| formula | symmetry | functional | remark | enthalpy of formation [eV/atom] | expt. |
|---|---|---|---|---|---|
| CaZrPI | R3m | DFT-HSE06 | doubtful: it includes the strain energy of another functional's geometry | -1.15 | - |
| Rh₄Co₂In₂BC | I4/mmm | PET-OMat-S (machine-learned potential) | - | -0.20 | - |
| TaZnTl₂ | P4/mmm | DFT-r2SCAN | - | 0.60 | - |
| Ba3Te2O9 | R-3m | DFT-PBEsol | - | -2.04 | - |
| LaMoO₄ | I4₁/amd | DFT-HSE06 | doubtful: it includes the strain energy of another functional's geometry | -2.67 | - |
| MgSn4Se5 | I4/m | SOGGA | - | -0.57 | - |
| K₂O | R3̄m | vdW-DF-cx | doubtful: it includes the strain energy of another functional's geometry | -1.21 | K2O (Fm-3m): formation enthalpy -1.247 eV/atom (298 K) |
| V₂MoSe₄Te₂ | P6̄m2 | DFT-HSE06 | doubtful: it includes the strain energy of another functional's geometry | -0.68 | - |
| In₂Ga₂SSe₅ | P3̄m1 | r2SCAN+D3(BJ) | - | -0.59 | - |
| Cr₂CoB₂ | Immm | DFT (LDA) | doubtful: it includes the strain energy of another functional's geometry | -0.44 | - |
| BaSrBi₂O₆ | Cm | MACE-MPA-0 (machine-learned potential) | - | -1.98 | - |
| ScZr₄In | Cmmm | rev-vdW-DF2 | - | -0.17 | - |